{"formula": "Pt2Ni3CuAl6", "sg": "#8", "xc": "r²SCAN", "density of states N(E) averaged over approximately EF ± 0.4 eV [states/eV per atom]": 0.299}
{"formula": "hexagonal Gd2O2S", "sg": "#164", "case": "(11-20) slab, 3.8 Å film", "xc": "r²SCAN", "ionisation energy [eV]": 5.02}
{"formula": "LaH2I", "sg": "#166", "case": "two-dimensional crystal, 2 layers", "xc": "HSE06+D3", "calculated band gap [eV]": 3.07}
{"formula": "NaGaO2", "case": "(010) film, about 7 Å thick, with K for the outermost Na", "xc": "PBEsol", "ionisation energy [eV]": 4.92}